## ZrI [R-3m]
r2SCAN+rVV10 results
ΔEf: -0.74 eV per atom

## LiBeGe [P4/nmm]
r2SCAN+rVV10 results
ΔEf: -0.12 eV per atom

## copper(I) tetrabromoaluminate [No. 112]
DFT (r2SCAN) results
ΔEf: -0.99 eV per atom

## Na2PdPtH6 [No. 225]
DFT (r2SCAN) results
ΔEf: -0.36 eV per atom

## Zr3Rh4 [No. 148]
DFT (r2SCAN) results
ΔEf: -0.88 eV per atom

## YAgSe2 [No. 19]
DFT (r2SCAN) results
ΔEf: -1.43 eV per atom

## BiSbCI2 [No. 156]
r2SCAN+rVV10 results
ΔEf: 0.53 eV per atom

## BaSb2Se2S2 [P-1]
DFT (r2SCAN) results
ΔEf: -0.93 eV per atom

## Ce2OsPt [No. 38]
DFT (r2SCAN) results
ΔEf: -0.64 eV per atom

## Na2Sb4O7 [C2/c]
DFT (r2SCAN) results
ΔEf: -1.57 eV per atom

## Ba2P [No. 225]
DFT (r2SCAN) results
ΔEf: -1.02 eV per atom

## KTl2BS3 [No. 8]
DFT (r2SCAN) results
ΔEf: -0.73 eV per atom